Simulation summary

## bare Cu(111), surface Cu atom (bonded to 9 Cu, and to B and Br of the adsorbate; 0.1 Å above the adsorbate-free surface's top heavy atom; one of 3 alike) beside intact adsorbed BBr3, coverage 1.14 per nm²
PBEsol ΔSCF on r2SCAN+rVV10 geometries results
remark: its lab check passed, but had no case like this; at best metastable, as a reacted form is lower
BE(Cu 2p3/2) relative to the Fermi edge with single-line experimental calibration: 932.90 eV
ΔBE(Cu 2p3/2) vs. the substrate peak: 0.09 eV